First-principles data

When a v_N^{0} center in ZrN (space group P63/mmc) (36-atom supercell at +0.8% (0001) epitaxial strain) is calculated with LAK, the density of states within about 0.4 eV of the Fermi energy is 0.263 states/eV per atom. When a v_Sn^{0} center in Al3Sn (space group I4/mmm) (32 atoms per supercell) is calculated with LAK, the density of states within about 0.4 eV of the Fermi energy is 0.400 states/eV per atom. We ran DFT-PBE on a Hg_In center in zinc-blende InBi (substitution level 1/16) and found that its density of states within about 0.4 eV of the Fermi energy is 0.186 states/eV per atom. We ran DFT-PBE on BaSr2Ca15 (space group C2/m) and found that its density of states within about 0.4 eV of the Fermi energy is 1.242 states/eV per atom and its alloy formation enthalpy from the C2/m parent compounds SrCa5 and BaCa5 is -0.005 meV/atom. When InBPAs (space group P3m1) is calculated with DFT-PBE, the density of states within about 0.4 eV of the Fermi energy is 0.079 states/eV per atom. When a two-dimensional structure of TiVTe4 is calculated with DFT-PBEsol, the density of states within about 0.4 eV of the Fermi energy is 0.654 states/eV per atom, the spin polarization around the Fermi energy is 25.28 % and the largest local spin magnetic moment μ_spin is 1.152 Bohr magnetons. We ran DFT-r2SCAN on P substituting for C (next to 4 V and 2 Zr) in ZrVC2 (space group P4/mmm) (1 in 16) and found that its density of states within about 0.4 eV of the Fermi energy is 0.394 states/eV per atom. When sudburyite (PdSb) (space group P63/mmc) is calculated with DFT-r2SCAN, the density of states within about 0.4 eV of the Fermi energy is 0.430 states/eV per atom. When rock-salt InN (space group Fm-3m) is calculated with PBEsol+SOC, the density of states within about 0.4 eV of the Fermi energy is 0.046 states/eV per atom. When Al substituting for Ca in Pd5CaSe (space group P4/mmm) (1 in 4) is calculated with DFT-PBEsol, the density of states within about 0.4 eV of the Fermi energy is 0.363 states/eV per atom. When a substitutional vanadium impurity at the Ta site in TaW2Si6 (space group C2/m) (substitution level 1/5) is calculated with DFT-PBEsol, the density of states within about 0.4 eV of the Fermi energy is 0.236 states/eV per atom. When an As_Te center in HfZrSe3Te (space group P3m1) (substitution level 1/4) is calculated with DFT (LDA), the density of states within about 0.4 eV of the Fermi energy is 0.243 states/eV per atom.